Task: estimate the DD-r2SCAN result for Pt on Si's site next to Sn on Si's site in diamond cubic Si in Fd-3m (net spin 1 μB at charge +1 and 0 μB at charge 0) (remark: the spin is unsure).
Answer: donor level (0/+) above Ev 0.37 eV and donor level (0/+) below Ec 0.78 eV

Q: What does optB88-vdW//r2SCAN+rVV10 give for the reaction TaCl5 → TaCl4* + Cl* at a full inhibitor layer of (dimethylamino)trimethylsilane (bound by SiMe3(NMe2) → SiC5H14N* + ½ H2; 2.0 per nm²) on bare W(110) (1.48 nm² cell) (remark: not checked against measurements; the inhibitors move aside, over an unknown barrier; the top may be a constrained point on the way into the layer)?
A: The energy of the transition state with respect to the separated reactants is -0.57 eV.

Task: estimate the r²SCAN result for a complex of a C-on-O substitution and a Cl-on-O substitution (CO–ClO) in beta-gallium(III) oxide (defect charge +1, O site with CN = 3, host d(O–Ga) = 1.84–1.94 Å).
Answer: Bader partial charge q on one gallium atom lying 3.0 Å from the defect center 1.86 e, Bader partial charge q on one oxygen atom lying 3.0 Å from the defect center -1.15 e, Bader partial charge q on one gallium atom lying 3.2 Å from the defect center 1.71 e, Bader partial charge q on one oxygen atom lying 3.2 Å from the defect center -1.31 e, Bader partial charge q on one gallium atom lying 3.4 Å from the defect center 1.89 e and Bader partial charge q on one oxygen atom lying 3.6 Å from the defect center -1.28 e

Task: estimate the r2SCAN + Boltzmann transport with a constant mean free path result for tetragonal Ga₄Ca in I4/mmm (geometry optimized at the r²SCAN level) (remark: this method missed its lab check; so anisotropic that a polycrystal's value can lie far from the mean).
Answer: 295 K ordinary Hall coeff. (low field, B along a, − for electrons, + for holes) 4.27 ×10⁻¹⁰ m³/C, low-field ordinary RH (295 K, H ∥ c) 7.91 ×10⁻¹⁰ m³/C and ordinary Hall coefficient R0 in the weak-field limit at 295 K, averaged over directions (negative for electron-like carriers) 5.48 ×10⁻¹⁰ m³/C

Q: What does r2SCAN+rVV10 give for the reaction AlCl3(g) + H* → AlCl2* + HCl(g) (exchange with a surface group; the molecule's Cl atom bonds to the surface group's H atom, and the rest of the molecule stays on the surface) at a surface Al atom on AlN(0001) with adsorbed H (0.75 ML H coverage, 1.00 nm² surface cell)?
A: The ZPE(TS) − ZPE(adsorbed state) is -0.11 eV, the zero-point vibrational contribution to the energy of the activated complex, relative to the separated reactants is -0.04 eV, the ΔE_ZPE of adsorption, prior to reaction is 0.07 eV and the zero-point energy correction to the reaction energy from the separated reactants to the separated products is -0.02 eV.

Task: estimate the transition-state theory on optB88-vdW//r2SCAN+rVV10 result for the reaction Hf(NMe2)4 → C8H23HfN4* + H* (by C-H scission; Hf(NMe2)4 = tetrakis(dimethylamido)hafnium) at a full inhibitor layer of chlorotrimethylsilane (bound by SiMe3Cl → SiC3H8Cl* + ½ H2; 1.9 per nm²) on bare Ru(0001) surface (1.57 nm² slab cell, gas phase at 10 Pa) (remark: not checked against measurements; an unconfirmed saddle; other bonds change too; the inhibitors move aside, over an unknown barrier; with estimated vibrations).
Answer: base-10 logarithm of the reverse rate coefficient in s⁻¹ at 250 °C 6.5 and log10 γ (γ = reaction probability per collision) at 250 °C 0.0

Q: What does r2SCAN+rVV10 give for EtI adsorbed on bare Cu(111) (molecular adsorbate, areal density 1.14 nm⁻²)?
A: The sum of the net atomic Bader charges over the adsorbate is 0.09 e and the adsorption-induced work function change is -1.19 eV.

Task: estimate the r2SCAN+rVV10 result for InMe3 adsorbed on β-Si3N4(0001) with 6.0 OH and 6.0 NH per nm² (molecular adsorbate, areal density 0.67 nm⁻²) (remark: the surface is metastable, as it has a lower form).
Answer: sum of the net atomic Bader charges over the adsorbate 0.01 e and VL shift upon adsorption -0.20 eV

Q: What does CCSD(T)//ωB97X-D3(BJ) give for electron-impact ion-pair formation from gas-phase GeH₃I giving GeH₂I⁺ and H⁻ (remark: not checked against measurements)?
A: The reaction threshold energy from thermochemistry at 0 K is 10.41 eV.

Q: What does HSE06-D3(BJ)//r2SCAN+rVV10 give for the reaction SiH2Cl2(g) + H* → SiH2Cl* + HCl(g) (exchange with a surface group; the two bonds swap partners) at a surface C atom at a step's edge on H-covered 4H-SiC(0001) with bilayer steps (2.62 nm² cell) (remark: not checked against measurements)?
A: The adsorption energy before reaction, E(adsorbed) − E(separated) is -0.45 eV, the ΔE_rxn from the separated reactants to the separated products is 0.94 eV, the energy of the adsorbed products relative to the separated reactants, before desorption is 0.72 eV and the desorption energy of the gaseous product is 0.22 eV.

Q: What does HSE06-D3//r2SCAN+rVV10 give for Mo(CO)6 adsorbed on amorphous SiO2 with 4.1 OH per nm² (coverage 0.69 per nm², intact) (remark: the same calculation in r2SCAN+rVV10 missed its lab check; one small patch, and a learned potential made the glass; the surface is metastable, as it has a lower form)?
A: The adsorption energy E_ads (negative = exothermic) is -0.89 eV.

Q: What does HSE06 give for a Ru-on-Hf substitution (RuHf) in ferroelectric orthorhombic hafnia?
A: The q_min (lowest stable charge state) is -4 e.

Q: What does HSE06 on r2SCAN geometries give for a Ga atom (bonded to 5 O at 1.92 to 2.03 Å) in amorphous In-Ga oxide (In:Ga = 1:5) (defect-free, quenched sample 1) (remark: such values missed their lab check; a learned potential made the glass)?
A: The ⁷¹Ga quadrupole coupling constant (C_Q) is 20.0 MHz.

Task: estimate the transition-state theory with Eckart tunneling on ωB97M-V//ωB97X-D3(BJ) result for the gas-phase reaction Si(CH3)3(OCH3) + Si(OH)(OSiH3)3 → Si(OH)(CH3)3 + Si(OCH3)(OSiH3)3 (second reactant: a molecular model of a lone silanol; surface modeled: silica) (remark: not checked against measurements; part of the path wasn't followed, so the barrier may be higher).
Answer: base-10 logarithm of the limiting high-pressure rate constant k∞ in cm³ molecule⁻¹ s⁻¹ at 100 °C -28.5, base-10 logarithm of the limiting high-pressure rate constant k∞ in cm³ molecule⁻¹ s⁻¹ at 200 °C -26.4, base-10 logarithm of the limiting high-pressure rate constant k∞ in cm³ molecule⁻¹ s⁻¹ at 300 °C -24.9 and base-10 logarithm of the limiting high-pressure rate constant k∞ in cm³ molecule⁻¹ s⁻¹ at 400 °C -23.9

Q: What does PBEsol give for tetragonal (P42/nmc) HfO2 with La on 12.5% of the cation sites and compensating vacancies on 3.12% of the O sites, with the dopants clustered on neighbouring sites (Hf₂₈La₄O₆₂ supercell, cell shape and volume relaxed to zero stress) (remark: the same calculation in r2SCAN+rVV10 missed its lab check; the tetragonal cell is distorted, and is tetragonal only on average)?
A: The tr(ε^S)/3 (static, relative) is 29.0, the lowest eigenvalue of the clamped static dielectric tensor is 23.8, the intermediate principal static dielectric constant at constant strain is 28.4 and the greatest principal value of the static relative permittivity tensor at zero strain change is 34.6.

Task: estimate the scalar-relativistic r2SCAN result for an isolated pair of neutral He and Pb atoms (lowest electronic state found, classical scattering by the repulsive part of the potential, He striking Pb at rest, by laboratory energy) (remark: not checked against measurements).
Answer: nuclear stopping cross section at 102 eV 7.49 eV Å², nuclear stopping cross section at 306 eV 11.5 eV Å², nuclear stopping cross section at 1019 eV 16.3 eV Å² and nuclear stopping cross section at 3058 eV 19.3 eV Å²

Q: What does HSE06 on r2SCAN geometries give for a Zn atom (neighbours O at 1.86, 1.92 and 1.96 Å; H at 1.77 Å; nearest metal Zn at 3.06 Å; 1.77 Å from the defect) at interstitial H (charge 0; as H on metal; nearest metals Zn at 1.8 Å, Zn at 1.9 Å, Zn at 3.0 Å, Ga at 3.2 Å and Zn at 3.3 Å) in amorphous Ga-Zn oxide (Ga:Zn = 1:1) (remark: a learned potential made the glass; the structure isn't a minimum in HSE06; the isotropic part lacks core polarization; this form is never the stable one in HSE06)?
A: The A_iso(⁶⁷Zn) is -40.2 MHz, the principal value of A(⁶⁷Zn) with the smallest magnitude is -17.9 MHz, the zinc-67 principal hyperfine parameter A of intermediate magnitude is -47.8 MHz and the ⁶⁷Zn hyperfine principal value (largest in magnitude) is -54.9 MHz.

Task: estimate the r2SCAN with a full core hole result for an O atom (neighbours In at 2.14 Å (which has 5 O), In at 2.14 Å (5 O), In at 2.15 Å (5 O), In at 2.23 Å (5 O)) in In₂O₃ in the amorphous phase (quenched sample no. 4, free of defects, convolved with a 1 eV broadening function, energies calibrated on the observed peak of ZnO) (remark: such values missed their lab check; a learned potential made the glass).
Answer: O K-edge onset energy (σ = 0.25 Mb) 531.51 eV, centroid energy of the O K-edge absorption spectrum between 528 and 548 eV 538.54 eV, O K-edge NEXAFS peak position (1st of 2) 533.2 eV and photon energy of O K-edge absorption peak 2 of 2 538.8 eV

Task: estimate the HSE06 on r2SCAN geometries result for an O atom (bonded to 1 In, 2 Ga and 2 Zn; 3.66 Å from the defect) at interstitial H (charge -1; as H on metal; nearest metals Zn at 1.7 Å, In at 1.8 Å, Ga at 2.9 Å, Zn at 3.0 Å and In at 3.2 Å) in InGaZnO₄ in the amorphous phase (remark: such values missed their lab check; a learned potential made the glass; usually not the lowest form at this charge; includes a lasting rearrangement of the glass).
Answer: ¹⁷O quadrupolar coupling constant C_Q 2.12 MHz

Task: estimate the r²SCAN result for polar orthorhombic (Pca21) HfO2 with Ce on 12.5% of the cation sites, with the dopants filling adjacent cation planes in turn, normal to the polar phase's a axis (stress-free, Hf28Ce4O64 cell, uniform polarization reversal with the polar and spacer layers swapping roles) (remark: the same calculation in r2SCAN+rVV10 missed its lab check; another path to the same state is lower; real films switch at far lower fields).
Answer: theoretical intrinsic coercivity from the steepest slope of the polarization-reversal path, forward 12.6 MV/cm and theoretical intrinsic coercivity from the steepest slope of the polarization-reversal path, backward 12.6 MV/cm

Task: estimate the ωB97M-V//ωB97X-D3(BJ) result for electron-attachment-induced CH₂ loss from gas-phase CH₂NH₂ giving NH₂⁻ (parent molecule: aminomethyl radical) (remark: not checked against measurements).
Answer: reaction threshold energy from thermochemistry at 0 K 3.73 eV

Task: estimate the harmonic transition-state theory on optB88-vdW//rev-vdW-DF2 result for decomposition of adsorbed CH₃CH to adsorbed CH₃ and adsorbed CH on the Co(0001) surface (remark: the same calculation in rev-vdW-DF2 missed its lab check on barriers).
Answer: lg(k_fwd/s⁻¹) at 200 °C 2.8, lg(k_fwd/s⁻¹) at 300 °C 4.5, lg(k_fwd/s⁻¹) at 400 °C 5.8 and 300 °C reverse rate constant per site at unit coverages, log10(k/s⁻¹) 3.2

Task: estimate the r²SCAN result for an O atom (bonded to 1 In and 3 Zn; 3.90 Å from the defect) at interstitial H (charge -1; as a hydroxyl; nearest metals Ga at 2.4 Å, Zn at 2.6 Å, In at 2.7 Å, In at 2.7 Å and Zn at 3.0 Å) in non-crystalline In–Ga–Zn oxide with [In]:[Ga]:[Zn] = 1:3:6 (remark: not checked against measurements; a learned potential made the glass; metals trap two of the electrons, and in HSE06 such forms are almost never as stable as charge +1; without the cell's charged background, about 0.2 eV higher per unit of positive charge; with the core hole its sign may differ).
Answer: initial-state O 1s core-level binding energy shift relative to the O average in the defect-free film 0.26 eV and initial-state chemical shift of the O 1s XPS binding energy from the same atom's defect-free value 0.12 eV

Task: estimate the LC-ωPBE-D3(BJ)/SMD//B3LYP-D4 result for the aqueous reaction with reactants SiF₂(NH₂)₂ and H₂O and products NH₃ and SiF₂(OH)(NH₂) (in pure water, 1 M undissociated molecules, continuum solvation only) (remark: checked against only a few measurements).
Answer: Gibbs free energy change for the reaction at 25 °C -34.4 kJ mol⁻¹